Simulation summary

[HSE06 on r²SCAN geometries] low-density amorphous structure of InGaZnO4 at 5.24 grams per cubic centimetre, O atom (bonded to 1 In and 2 Zn at 1.87 to 2.02 Å), defect-free, quenched sample 7 (remark: such values missed their lab check; a learned potential made the glass): quadrupole coupling C_Q of ¹⁷O = 4.83 MHz